Simulation summary

Formula & Space group & Case & Method & Remark & Isotropic ¹³⁹La hyperfine coupling a [MHz] & Axial ¹³⁹La hyperfine coupling b (A∥ = a + 2b) [MHz] \\
\hline
hexagonal lanthanum sesquioxide & No. 164 & complex of La-site Zr and interstitial H, charge +1, spin 1/2, about C1 symmetry, nucleus: La with 7 O at 2.35 to 2.73 Å, 3.44 Å from the atom with the most spin & HSE06 & hardly checked against measurements for such a metal; this charge is never the stable one; the isotropic part lacks core polarization & 51.1 & 4.90 \\